Calculated properties

| formula | space group | case | theory | remark | result |
|---|---|---|---|---|---|
| LaN5Y4 | R-3m | biaxially strained by -1% in the (0001) plane | GGA-PBE | - | ΔE vs. the undeformed cell 3.202 meV atom⁻¹; direction-averaged in-plane stress σip (positive for tension) -3.365 GPa |
| HfLi8O6 | R-3 | +1.6% biaxial strain parallel to (0001), zero out-of-plane strain | AM05 | - | calculated band gap 5.36 eV |
| Cd2Pb8S5Te5 | Cm | -2% uniaxial strain parallel to [100] | r²SCAN | doubtful | directionally averaged hole effective mass (harmonic mean) 0.507 m_0 |
| AuCTi3 | Pm-3m | - | optB88-vdW | - | average volume per atom 14.6 Å3/atom |
| HfVS4 | P-3m1 | +2% biaxial strain in the (0001) plane, other dimensions held | GGA-PBE | - | mean density of states in a window of roughly ±0.4 eV centred on EF 0.418 states/eV per atom; spin polarization P close to the Fermi level 82.39 %; largest on-site spin moment 1.443 Bohr magnetons |
| Cd2CuGaTe4 | Cm | - | WC | - | calculated band gap 0.00 eV |
| B2Nb | P6/mmm | using the ZrB2 cell parameters | r²SCAN | - | lowest ω_opt(Γ) (< 0 if imaginary) 333.7 cm-1 |
| Li8CoSe6 | P63cm | - | GGA-PBE | not the ground state | mean density of states in a window of roughly ±0.4 eV centred on EF 0.432 states/eV per atom; spin polarization P close to the Fermi level -0.10 % |